Crystal & Symmetry & Functional & Average DOS within approximately ±0.2 eV of the Fermi level [states/eV per atom] & Spin polarization ratio near the Fermi energy [%] & Largest single-site spin moment (m_max) [Bohr magnetons] \\
\hline
cubic MnSn & P213 & MS1 & 0.777 & -43.25 & 3.729 \\